Simulation summary

[HSE06] CuAl0.875Ga0.125Se2 (space group I-42d), random alloy: calculated band gap = 2.11 eV
[r2SCAN] ScTi₂N₃ (space group Immm): calculated band gap = 0.00 eV
[HSE06] Ti₀.₆₂₅Hf₀.₃₇₅O₂ (space group Pbca), randomly mixed alloy: calculated band gap = 4.21 eV
[HSE06] MgZnO (Mg fraction 0.877) (space group Fm3̄m), randomly mixed alloy: calculated band gap = 5.58 eV
[r2SCAN] Hf₂GaC (space group P6₃/mmc): calculated band gap = 0.00 eV
[HSE06] Ga1.5Co0.5O3 (space group C2/m), random alloy: calculated band gap = 3.08 eV
[r2SCAN] La₂ZrS₅ (space group Pnma): calculated band gap = 1.42 eV
[r2SCAN] Ti8GaC4 (space group I4/m): calculated band gap = 0.00 eV
[r2SCAN+U] HfV₂O₆ (space group C2/m): calculated band gap = 1.41 eV
[r2SCAN] LaMnSbO (space group P4/nmm): calculated band gap = 0.73 eV
[HSE06] Al₃.₄₆₇Sb₀.₅₃₃C₃ (space group R3̄m), randomly mixed alloy (remark: The cell didn't keep the structure that is given, since its atoms moved up to 1.2 Å from their sites, so its values are those of a distorted form): calculated band gap = 1.05 eV
[HSE06] Pb₀.₂₅₇Sn₀.₇₄₃Te (space group Fm3̄m), randomly mixed alloy: calculated band gap = 0.58 eV